| Crystal | Symmetry | System | Theory | Remark | Result |
|---|---|---|---|---|---|
| palladium indium telluride Pd8InTe2 | P4mm | - | r2SCAN | - | ΔHf -0.34 eV/atom |
| intermetallic Zr2Cu2Zn15 | R-3m | - | r2SCAN | - | V/N 14.4 Å^3/atom |
| intermetallic MnCo | R-3m | - | r2SCAN | the magnetic order is undecided | maximum local magnetic moment 3.37 Bohr magnetons; magnetisation μ0M 0.00 T; absolute value of the spin polarization at EF 0.00 %; E(lowest non-FM order) − E(FM) -4 meV per magnetic atom |
| barium strontium niobium oxide Ba3SrNb2O9 | P6_3/m | - | r2SCAN | - | density 5.56 g/cm³; decomposition energy (negative if stable) -28 meV/atom; cohesive energy 6.27 eV/atom |
| calcium gadolinium oxide CaGd2O4 | Pnma | - | r2SCAN, with HSE06's ε∞ | - | static εr 25.7 |
| yttrium zirconium oxide Y4Zr3O12 | P-1 | - | r2SCAN | - | a-axis lattice thermal conductivity at 300 K (r2SCAN, phonon BTE) 6.36 W/mK; b-axis κl at T = 300 K obtained by solving the BTE with the r²SCAN functional 7.18 W/mK; c-axis phonon thermal conductivity κph at T = 300 K (Boltzmann transport equation, r²SCAN meta-GGA) 5.38 W/mK; cutoff MFP giving half of the total lattice thermal conductivity at 300 K by the BTE with the r2SCAN meta-GGA 56.0 nm; isotopically pure average lattice thermal conductivity at 300 K (r2SCAN, BTE) 6.39 W/mK; four-phonon contribution to the total scattering rate of heat-carrying phonons at 300 K (BTE, r2SCAN) 3.7 % |
| PbRbIO6 | P312 | - | HSE06 | - | V/N 18.0 Å^3/atom |
| CdAg2GeTe4 | I-4 | - | r2SCAN | - | c-axis phonon thermal conductivity κph at T = 300 K (Boltzmann transport equation, r²SCAN meta-GGA) 1.11 W/mK |
| LaAu3In4 | P4/mmm | (111) surface | r2SCAN+rVV10 | - | specific surface energy 1.00 J m-2 |
| yttrium aluminum germanide YAl3Ge3 | R-3 | - | r2SCAN | - | total magnetic moment per atom 0.00 μB per atom |
| zinc cyanamide | I-42d | - | r2SCAN with the gap of HSE06, with independent particles | - | film extinction coefficient at 532 nm 0.00; film refractive index at 532 nm 1.90 |
| Ag2Ga2SeS3 | C2 | (11-1) surface | r2SCAN+rVV10 | - | specific surface energy 0.56 J m-2 |
| zincochromite (zinc chromite) | - | temperature: 300, grain: 50 | Boltzmann equation in r2SCAN+U | - | mean phonon Γ/ω at 300 K (r2SCAN+U BTE) 0.50 %; relative contribution of phonon coherences to the lattice thermal conductivity at 300 K (BTE, r2SCAN+U) 1.00 % |
| Ti3SiN2 | P6_3/mmc | - | G₀W₀@r2SCAN | - | G0W0 electron lifetime at 2 eV 3.8 fs; λ_IMFP of electrons at an energy of 2 eV (G0W0) 0.79 nm; λ_IMFP of electrons at an energy of 5 eV (G0W0) 0.3 nm; hot-hole lifetime at 2 eV (G0W0) 6.0 fs; hot-hole inelastic mean free path λh at 2 eV from one-shot GW 3.1 nm |
| SnB2O3F2 (10-12) | P31m | - | r2SCAN+rVV10 | - | specific surface energy 0.68 J m-2 |
| 2H-copper aluminum oxide | P6_3/mmc | - | r2SCANh, of the electrons alone, at long wavelengths | - | linear birefringence 0.319; refraction index 2.199 |
| HgCu2SiTe3S | Cm | - | HSE06 | - | V/N 25.9 Å^3/atom |
| GdMgIn | P-62m | - | r2SCAN, with independent particles | - | film extinction coefficient at 193 nm 1.99; film refractive index at 193 nm 0.89 |
| LaSbTe | P4/nmm | - | LDA | - | bulk elastic modulus 65 GPa |
| CaMgNi4 | F-43m | - | r2SCAN | - | density 5.93 g/cm³; decomposition energy (negative if stable) 7 meV/atom; cohesive energy 3.87 eV/atom; Fermi-level density of states 0.71 per eV per atom |
| Sc3AsTe3 | Pm-3m | - | HSE06 with spin-orbit coupling | - | SOC-induced band gap narrowing (HSE06) 0.00 eV |
| strontium iridium oxide SrIr2O6 | P-31m | - | HSE06 | - | calculated VBM–CBM gap 1.35 eV |
| MnAs2O6 | P-31m | - | HSE06 | without scattering by spins | κ_lat (a axis, 300 K, HSE06 BTE) 18.08 W/mK; HSE06-BTE κl ∥ b at 300 K 18.08 W/mK; κL along c at 300 K (HSE06, phonon BTE) 6.15 W/mK; κL,avg (300 K, isotopically pure, BTE, HSE06) 14.12 W/mK; phonon thermal conductivity in the direction of highest conductivity at 300 K from HSE06 Boltzmann transport calculations 18.08 W/mK |
| AlZnON | Pca2_1 | - | r2SCAN+rVV10 | - | bulk elastic modulus 180 GPa |